DFT results

Task: estimate the r²SCAN result for a complex of an O vacancy defect and a Hf vacancy defect (VO–VHf) in baddeleyite-type HfO2 (3-fold Hf-coordinated O site, mean distance 2.08 Å, total magnetic moment 2 μB for q = +2 and 1 μB for q = +1) (remark: one charge would lose its carrier to a band; the host also self-traps holes; such energies were too low in their lab check).
Answer: vertical optical ionization energy, hole to the valence band, initial charge state +2 1.19 eV